Computed values

Task: estimate the rev-vdW-DF2 result for [Al(CH₃CH(CH₂)CH₃)2Cl] adsorbed on the NiAl(110) slab with both Al and Ni in its terminating layer.
Answer: closest Al(ads)–Ni(surf) contact 2.52 Å, shortest Al-Al bond length at the adsorbate/surface interface 3.16 Å, closest Cl(ads)–Al(surf) contact 2.37 Å, intra-adsorbate Al–C bond length 2.00 Å, longest C–C bond in the adsorbed species 1.54 Å and intra-adsorbate Al–Cl bond length 2.38 Å

Q: What does rev-vdW-DF2 give for Al(N(CH3)3) adsorbed on Ni(111)?
A: The closest Al(ads)–Ni(surf) contact is 2.26 Å, the intra-adsorbate Al–N bond length is 2.03 Å and the longest carbon-nitrogen bond length in the adsorbate is 1.49 Å.